{"compound": "SrPtIn", "space_group": "#62", "system": "crystal structure from r2SCAN, cell edges b, a, c in order of increasing length", "method": "HSE", "ballistic conductance per area (across the (001) plane) [×10¹⁵ S/m²]": 0.301, "ballistic conductance per area (across the (100) plane) [×10¹⁵ S/m²]": 0.339, "ballistic conductance per area (across the (010) plane) [×10¹⁵ S/m²]": 0.505, "ballistic conductance per area (across the (110) plane) [×10¹⁵ S/m²]": 0.490, "ballistic conductance per area (across the (101) plane) [×10¹⁵ S/m²]": 0.325, "ballistic conductance per area (across the (011) plane) [×10¹⁵ S/m²]": 0.468}
{"compound": "the gas-phase reaction SiI3OH → SiI2O + HI", "method": "RPBE//PBE0-D3(BJ)", "remark": "not checked against measurements", "reaction enthalpy at 298 K [kJ/mol]": 190.0}
{"compound": "gaseous CrI", "system": "name: chromium monoiodide", "method": "ωB97M-V//ωB97X-D3(BJ)", "remark": "not checked against measurements; a ground state's spin is unsure; probably a little low, as the bonds to iodine come out too short", "anion vertical detachment energy [eV]": 1.38}
{"compound": "bixbyite In2O3", "system": "Ca-on-In substitution (Ca_In), charge +1, spin 1, on the In site with 6 O at a mean 2.18 Å, about Ci symmetry, nucleus: In with 5 O at 2.08 to 2.21 Å, 2.55 Å from the atom with the most spin, mean of 2 alike", "method": "PBEsol on HSE06 geometries", "remark": "a lower, rearranged state exists", "quadrupole coupling eQVzz/h of ¹¹⁵In [MHz]": 96.5, "net spin on the atom (in its Voronoi cell) [electrons]": -0.002}
{"compound": "TiN (100), bare", "system": "reaction Ru(EtCp)2 → C14H17Ru* + H* (by C-H scission, on the surface's metal atoms; Ru(EtCp)2 = bis(ethylcyclopentadienyl)ruthenium) at a full inhibitor layer of butanal (bound by butanal → C4H7O* + ½ H2; 5.6 per nm²), less one molecule per cell,, 1.78 nm² periodic slab, gas held at 10 Pa", "method": "transition-state theory on rev-vdW-DF2//r²SCAN+rVV10", "remark": "not checked against measurements; a higher saddle may lie on the way; an unconfirmed saddle; assumes that the H is carried off; with estimated vibrations", "log10 of the net rate per site in s⁻¹, ignoring competing reactions (150 °C)": -23.8, "log10 of the net rate per site in s⁻¹, ignoring competing reactions (250 °C)": -19.4, "log10 of the net rate per site in s⁻¹, ignoring competing reactions (350 °C)": -16.4}
{"compound": "gaseous HOCO", "system": "name: hydroxyformyl radical", "method": "ωB97M-V//ωB97X-D3(BJ)", "O 2p share of the orbital emptied by vertical ionization [%]": 36, "C 2p share of the orbital emptied by vertical ionization [%]": 29, "C 2s share of the orbital emptied by vertical ionization [%]": 21, "H 1s share of the orbital emptied by vertical ionization [%]": 7, "share of the orbital emptied by vertical ionization that lies outside the free atoms' occupied shells [%]": 4, "root-mean-square radius of the orbital emptied by vertical ionization [Å]": 1.3}
{"compound": "BF3(ads) on Mo(111)", "method": "detailed balance with unit sticking on optB88-vdW//rev-vdW-DF2", "remark": "the same calculation in rev-vdW-DF2 missed its lab check on binding energies", "log10 of the desorption rate constant in s⁻¹ (200 °C)": 3.5, "log10 of the desorption rate constant in s⁻¹ (300 °C)": 5.7, "log10 of the desorption rate constant in s⁻¹ (400 °C)": 7.2}
{"compound": "ionization of the monoanion [Pd(OH)5(H2O)]⁻ to the dianion [Pd(OH)6]²⁻ and H⁺ in aqueous media", "method": "ωB97M-V/C-PCM//B3LYP-D4 with no outer waters and a literature proton hydration energy", "remark": "the same calculation in ωB97M-V/SMD missed its lab check", "pKa at 25 °C": 12.1}